DFT results

| crystal | symmetry | system | method | result |
|---|---|---|---|---|
| V<sub>2</sub>CoNi<sub>2</sub>Si<sub>4</sub> | P3m1 | - | PET-OMat-S (machine-learned potential) | formation energy -0.2 eV/atom |
| Co2Pt2PdNi | P4mm | +0.75% biaxial strain in the (001) plane | EAM (force field) | volume 13 Å³/atom |
| NaSrSbCl6 | P312 | on the lattice of NaCaSbCl6 | HSE | theoretical smallest direct gap 4.311 eV; hole mass (harmonic mean over directions) 1.359 m_e |
| C<sub>14</sub>H<sub>14</sub>Cl<sub>2</sub>N<sub>2</sub>O<sub>4</sub>Pt | C2/c | pressurized to 3 GPa | r²SCAN+rVV10 | theoretical band gap 2.3 eV |
| RuPt4NiGe4 | Amm2 | - | PET-OMat-S (machine-learned potential) | bulk modulus 160 GPa |
| C<sub>20</sub>H<sub>18</sub> | C2 | biaxially strained by +2.4% in the (001) plane | HSE06+D3 | theoretical smallest direct gap 4.157 eV; energy relative to the unstrained cell 0.074 meV/atom; mean in-plane stress, positive in tension 0.220 GPa |
| SrIr<sub>2</sub>In<sub>9</sub> | P6/mmm | biaxially strained by +1.2% in the (11-20) plane | MACE-MPA-0 (machine-learned potential) | volume 25 Å³/atom |
| ordered HgS$_{0.2}$Se$_{0.2}$Te$_{0.6}$ | R3m, No. 160 | (0001) in-plane biaxial strain of -1.6% | HSE | theoretical band gap 0.0 eV |